First-principles data

HSE03 run on TiS2 [Pca21], (110) surface, 12.7 Å film finished: conduction band minimum below the vacuum level = 4.61 eV
PBE+D4 run on 4H-GaSe, 2D slab, 2L finished: conduction band minimum below the vacuum level = 4.03 eV; vs measured: GaSe (phase not stated): electron affinity = 3.35 eV
DFT (PBEsol) run on (100)-oriented InGaN2 surface [Pmn2_1], 5.1-Å-thick slab finished: conduction band minimum below the vacuum level = 4.83 eV
DFT (PBE) run on NaInS2 [R-3m], (11-20) surface, 3.8 Å film finished: conduction band minimum below the vacuum level = 3.29 eV
PBE0@PBE run on (010)-oriented Cd2ZnSTe2 surface [Cm], 8.8-Å-thick slab finished: conduction band minimum below the vacuum level = 3.40 eV
DFT (PBEsol) run on NaAgO2 [C2/m], (100) surface, 11.2 Å film finished: conduction band minimum below the vacuum level = 4.87 eV
DFT (PBE) run on In3GaTe2SeS, 2D slab finished: conduction band minimum below the vacuum level = 4.39 eV
DFT (PBEsol) run on (11-20)-oriented MgAu2TiGe2 surface [R3m], 4.3-Å-thick slab finished: conduction band minimum below the vacuum level = 4.35 eV